At the revPBE level, a sheet of InSb3SeS2Te3 (remark: doubtful: it includes the strain energy of another functional's geometry) shows an enthalpy of mixing from the two-dimensional end members InSb3Se3Te3 and InSb3S3Te3 of the same structure type of 0.465 meV atom⁻¹.